Calculations on a neutral vacancy on the sulfur sublattice (next to 2 Cd and 4 Sn) in tetragonal Cd4SnS5 (cadmium tin sulfide) (No. 139) (50-atom cell, from the pure elements) with BEEF-vdW (remark: doubtful: it includes the strain energy of another functional's geometry) yield an energy of formation of 1.08 eV.
Calculations on the (010) surface of TaVGe (Pnma) (6.8 Å film) with r2SCAN+D3(BJ)-ATM yield a density of states within about 0.2 eV of the Fermi energy of 0.614 states/eV per atom.
With hybrid DFT (HSE06), we obtain for neutral antisite copper on the magnesium sublattice in tetragonal intermetallic Mg2Pt5Cu (No. 139) (32-atom cell) a density of states within about 0.4 eV of the Fermi energy of 0.400 states/eV per atom.
Calculations on a neutral vacancy on the barium sublattice (site 2 of 3) in rhombohedral Ba3Mn2CoO9 (barium manganese cobalt oxide) (No. 160) (30-atom cell, from the pure elements) with MS-B86bl (remark: doubtful: it includes the strain energy of another functional's geometry) yield an energy of formation of 7.80 eV.